{"formula": "InGaZnO4", "sg": "P2/m", "case": "V_{Ga}–Sn_{Ga} complex, Ga and Zn ordered in rows, charge -2, atom: O with 2 Zn at 1.91 Å and 1 Sn at 1.98 Å, 2.0 Å from the defect", "xc": "PBEsol ΔSCF on r2SCAN geometries", "remark": "such values missed their lab check", "O 1s core-level shift relative to the same site in the perfect crystal [eV]": -1.11, "O 1s XPS chemical shift vs. the mean of all oxygen sites in the defect-free crystal [eV]": -1.01}